Computed values

Crystal  Symmetry  Functional  ΔH$_f$ [eV per atom]
Ge1 Hg1 Rb2  Cmcm  r2SCAN+rVV10  -0.23